Simulation summary

Ba2AlNbO6 (Fm-3m), +2.4% uniaxial strain along [111], other dimensions held by optB88-vdW -> theoretical energy gap 2.89 eV